Computed values

Q: What does r²SCAN+rVV10 give for orthorhombic SrSn(010)/monoclinic Bi2Se3O10(11-1) (remark: this method failed a lab check: work of separation)?
A: The work of separation is 1.53 J/m².